First-principles data

formula, symmetry, case, theory, remark, result
SrMg2FeH8, P-3m1, "(10-10) surface, 7.8 Å film", DFT-PBE, doubtful, theoretical lowest direct band-gap energy E_dir 1.923 eV
ordered Cd0.5Hg0.5Te (11-20), R3m, 6.9 Å film, DFT-PBEsol, -, mean nearest-neighbour distance 2.773 angstrom; height difference between the highest and lowest nuclei in the film 5.010 angstrom; shortest nearest-neighbor distance 2.758 angstrom
marcasite FeS2, Pnnm, under +2% of biaxial strain in the (001) plane, TPSS, -, theoretical largest energy gap near the Fermi level 0.912 eV; theoretical ε(lowest unoccupied) − ε(highest occupied) 0.912 eV
TiSn3S4Se4, C2/m, "neutral Se-on-Sn antisite (next to 2 S and 4 Se), 24-atom cell, from the pure elements", DFT-PBEsol, -, formation energy E_f 1.39 eV